formula  space group  system  functional  strain energy E<sub>s</sub> [meV atom⁻¹]  half-trace of the in-plane stress tensor (compression negative) [GPa]
M-type LuTaO4  C2/c  -1.6% biaxial strain in the (001) plane  PET-MAD-S 1.6 (machine-learned potential)  5.332  -4.629